Calculated properties

Compound; Symmetry; Functional; B_0 [GPa]
V3Ga2C; P4132; r²SCAN; 206
HfTaCN; P4/mmm; r²SCAN; 307
Eu3HgO; Pm-3m; r²SCAN; 51
Co2Ni2Cu; P-3m1; r²SCAN; 207
CdIn4Sb4S; R3m; r2SCAN+rVV10; 47
ZrV2Se4; Cm; r²SCAN; 65
ScHf7O16; Fm-3m; r²SCAN; 258
PtC4O2N2H10Cl2; P-1; r2SCAN+rVV10; 17
Ca2NdSbO6; P21/c; r²SCAN; 139
Ca4In2O; I41/amd; r2SCAN+rVV10; 50
LiTaPd6; P4/mmm; r²SCAN; 159
Nd8NiCr7O24; P-1; r2SCAN+U; 189
LBGO; P31; r2SCAN+rVV10; 145
MgCdZn2Se4; I-42m; r2SCAN+rVV10; 59
SmRhBi; Pnma; r²SCAN; 103
FeB-type EuCu; -; r2SCAN+rVV10; 41